* BeRb$_{2}$Po$_{2}$ [Ibam, No. 72]: r2SCAN+rVV10 electron mass parallel to the c-axis 0.18 m_e, electron effective mass along the b axis 0.19 m_e, electron effective mass along the a axis 0.19 m_e
* AgBr6Li2Y [C2, monoclinic]: r2SCAN+rVV10 energy separation between the two highest valence bands 0.01 eV